Compound	Space group	Method	Speed of sound (shear waves, polycrystal) [km/s]	Elastic Debye temperature θD [K]
LiHg2TlSeS3	Cm	PET-MAD-S 1.6 (machine-learned potential)	1.518	171.8
TaPt2	Immm	DFT-HSE06	2.397	319.1